Calculated properties

Crystal & Space group & Method & Formation energy from the elements [eV per atom] \\
\hline
Mg₃Zn₃Ga & C2/m & r2SCAN meta-GGA & -0.09 \\
Cs₂SnI₂Br₄ & I4/mmm & r²SCAN+rVV10 & -1.32 \\